Simulation summary

Compound & System & Theory & Remark & Born effective charge Z* of Ga (average) [e] & Born effective charge Z* of Hf (average) [e] & Born effective charge Z* of Zr (average) [e] & Born effective charge Z* of O (average) [e] \\
\hline
Hf$_{0.5}$Zr$_{0.5}$O$_2$ (polar orthorhombic Pca2₁) doped with Ga on 6.25% of the cation sublattice and charge-balanced by vacancies on 1.56% of O sites & (001)-oriented film at 0% biaxial strain, single Hf$_{15}$Zr$_{15}$Ga$_2$O$_{63}$ special quasirandom structure & r2SCAN+rVV10 & - & 3.49 & 5.21 & 5.29 & -2.61 \\
monoclinic P21/c Hf$_{0.5}$Zr$_{0.5}$O$_2$ with 12.5% cation-site Ga doping and 3.12% of O sites vacant for charge compensation & polar-phase (111) in-plane lattice, ε$_∥$ = 0%, this phase in its lowest-energy epitaxial orientation, single quasirandom Hf$_{14}$Zr$_{14}$Ga$_4$O$_{62}$ supercell & r2SCAN+rVV10 & the monoclinic phase is strongly distorted & 3.47 & 5.14 & 5.21 & -2.56 \\